DFT results

When a surface Mo atom (bonded to O and 10 Mo, and to O of the adsorbate; 1.1 Å below the adsorbate-free surface's top heavy atom; one of 3 alike) beside reacted RuO4 (split into O3Ru (on Mo) and O (on Mo)) on Mo(110)-(2×1) with 0.5 ML of O in threefold hollow sites (surface concentration Γ = 0.89 nm⁻²) is calculated with r2SCAN on r2SCAN+rVV10 geometries (remark: other products may be lower), the Bader charge on Mo in the ground state is 0.71 e, the Bader charge on core-ionised Mo, counting the hole's positive charge is 0.25 e and the spread of the Mo 3d5/2 initial-state shifts across like atoms (highest minus lowest) is 0.14 eV.